First-principles data

Task: estimate the r2SCAN+D3(BJ) result for a neutral Ga vacancy defect in GaIn₃Te₂Se₂ (P3m1, trigonal) (32-atom supercell).
Answer: avg. 1NN radial relaxation around the defect (+ outward, − inward) -0.551 Å and largest atomic shift in the host crystal 1.055 Å

Task: estimate the PBE+D3(BJ) result for P replacing S (site 5 of 5) in Sn₄S₇Se (Pm, monoclinic) (x_P = 7.14%).
Answer: lattice constant a 5.581 Å, lattice parameter b 7.443 Å, unit-cell edge length c 6.447 Å, average bond length at the dopant site (3 nearest neighbors) 2.602 Å and ΔV/V (per-atom volumes) -2.658 %

Q: What does HSE06 give for Ge₂HfN₄ (Cc, monoclinic)?
A: The calculated max. energy gap near EF is 2.656 eV and the calculated energy gap between occupied and unoccupied states is 2.656 eV.

Task: estimate the PBE result for the (1 0 0) face of Ga₄In (P4/nbm, tetragonal) (film thickness 5.7 Å) (remark: doubtful: it includes the strain energy of another functional's geometry).
Answer: surface formation energy 0.44 J m⁻²

Task: estimate the PBEsol result for the (0 1 0) face of Ta₃As₂P (Imm2, orthorhombic) (film thickness 10.2 Å).
Answer: D(E) averaged from about 0.2 eV below to about 0.2 eV above EF 0.462 states/eV per atom

Task: estimate the PET-MAD-S 1.6 (machine-learned potential) result for Se replacing P (site 2 of 2) in Ti₂P (P31m, trigonal) (substituted fraction x = 1/9).
Answer: ΔE_sub 0.71 eV

Q: What does WC give for the (1 0 0) face of BCT-ZnO (film thickness 8.3 Å)?
A: The ionization potential is 5.62 eV.
As measured, ZnO (P63mc) has an ionisation energy of 7.92 eV.

Task: estimate the PBE result for the (112̄0) face of CSi₃ (P3m1, trigonal) (film thickness 10.1 Å).
Answer: work function φ 4.60 eV